DFT results

At the r2SCAN level, Au3AgCu2 (space group P4/mmm) shows a ρ_ph(300 K) in the ab plane of 2.831 μΩ-cm, a c-axis electron-phonon resistivity at 300 K of 3.768 μΩ-cm, an electron-phonon coupling constant λ of 0.201 and an electron mean free path (EMFP) at 300 K of 29.65 nm.
According to r2SCAN, Mg₄AgCu (space group I422, tetragonal) has a ρ_ph(300 K) in the ab plane of 4.790 μΩ-cm, a c-axis electron-phonon resistivity at 300 K of 6.160 μΩ-cm, an electron-phonon coupling constant λ of 0.243 and an electron mean free path (EMFP) at 300 K of 22.81 nm.
At the r2SCAN level, Hf2Ti2N3 (space group I4/mmm) shows a ρ_ph(300 K) in the ab plane of 44.16 μΩ-cm, a c-axis electron-phonon resistivity at 300 K of 39.50 μΩ-cm, an electron-phonon coupling constant λ of 0.592 and an electron mean free path (EMFP) at 300 K of 4.013 nm.
At the PBEsol level, Nb₃Ru₄Ag (space group I4/mmm, tetragonal) (on the lattice of Nb3Ru4Cu) shows a ρ_ph(300 K) in the ab plane of 40.77 μΩ-cm, a c-axis electron-phonon resistivity at 300 K of 44.66 μΩ-cm, an electron-phonon coupling constant λ of 0.517 and an electron mean free path (EMFP) at 300 K of 13.84 nm.
At the PBEsol level, TiZr₂Si₂ (space group P4/mbm, tetragonal) (on the lattice of TiTa2Si2) shows a ρ_ph(300 K) in the ab plane of 31.65 μΩ-cm, a c-axis electron-phonon resistivity at 300 K of 27.68 μΩ-cm, an electron-phonon coupling constant λ of 0.398 and an electron mean free path (EMFP) at 300 K of 4.116 nm.
According to PBEsol, BaPdGe₃ (space group I4mm, tetragonal) has a ρ_ph(300 K) in the ab plane of 15.92 μΩ-cm, a c-axis electron-phonon resistivity at 300 K of 28.38 μΩ-cm, an electron-phonon coupling constant λ of 0.395 and an electron mean free path (EMFP) at 300 K of 9.204 nm.
According to r2SCAN, HfCuGa₅ (space group P4/mmm, tetragonal) has a ρ_ph(300 K) in the ab plane of 25.43 μΩ-cm, a c-axis electron-phonon resistivity at 300 K of 29.26 μΩ-cm, an electron-phonon coupling constant λ of 0.793 and an electron mean free path (EMFP) at 300 K of 4.768 nm.
According to r2SCAN, Sr₂NiCuSb₂ (space group P-6m2, hexagonal) has a ρ_ph(300 K) in the ab plane of 17.25 μΩ-cm, an electron-phonon coupling constant λ of 0.204 and an electron mean free path (EMFP) at 300 K of 10.26 nm.
According to PBEsol, TaWMo2N4 (space group P-3m1) (at 12 GPa) has a ρ_ph(300 K) in the ab plane of 9.127 μΩ-cm, a c-axis electron-phonon resistivity at 300 K of 40.62 μΩ-cm, an electron-phonon coupling constant λ of 0.566 and an electron mean free path (EMFP) at 300 K of 7.096 nm.
According to r2SCAN, CaLaS2 (space group R-3m) has a ρ_ph(300 K) in the ab plane of 32.63 μΩ-cm, a c-axis electron-phonon resistivity at 300 K of 44.26 μΩ-cm, an electron-phonon coupling constant λ of 0.412 and an electron mean free path (EMFP) at 300 K of 5.587 nm.
At the r2SCAN level, Ba₂MgAl₇ (space group P-4m2, tetragonal) (on the lattice of Ba2ZnAl7) shows a ρ_ph(300 K) in the ab plane of 16.43 μΩ-cm, a c-axis electron-phonon resistivity at 300 K of 106.7 μΩ-cm, an electron-phonon coupling constant λ of 0.228 and an electron mean free path (EMFP) at 300 K of 14.59 nm.
At the PBEsol level, BaMgAl₃ (space group I-4m2, tetragonal) (on the lattice of BaMgGa3) shows a ρ_ph(300 K) in the ab plane of 16.28 μΩ-cm, a c-axis electron-phonon resistivity at 300 K of 28.57 μΩ-cm, an electron-phonon coupling constant λ of 0.267 and an electron mean free path (EMFP) at 300 K of 11.46 nm.
According to r2SCAN, SrPdRuGe₂ (space group I-4m2, tetragonal) has a ρ_ph(300 K) in the ab plane of 21.91 μΩ-cm, a c-axis electron-phonon resistivity at 300 K of 13.48 μΩ-cm, an electron-phonon coupling constant λ of 0.224 and an electron mean free path (EMFP) at 300 K of 12.02 nm.
According to PBEsol, TiWAl (space group I4mm, tetragonal) (remark: doubtful) has a ρ_ph(300 K) in the ab plane of 67.46 μΩ-cm, a c-axis electron-phonon resistivity at 300 K of 202.7 μΩ-cm, an electron-phonon coupling constant λ of 0.931 and an electron mean free path (EMFP) at 300 K of 1.439 nm.
According to r2SCAN, Zr₆N (space group P-31m, trigonal) has a ρ_ph(300 K) in the ab plane of 100.1 μΩ-cm, a c-axis electron-phonon resistivity at 300 K of 80.03 μΩ-cm, an electron-phonon coupling constant λ of 0.609 and an electron mean free path (EMFP) at 300 K of 3.448 nm.
At the r2SCAN level, Nb2Ge3 (space group I4/mmm) (on the lattice of W2Ge3) shows a ρ_ph(300 K) in the ab plane of 62.10 μΩ-cm, a c-axis electron-phonon resistivity at 300 K of 23.84 μΩ-cm, an electron-phonon coupling constant λ of 0.648 and an electron mean free path (EMFP) at 300 K of 4.574 nm.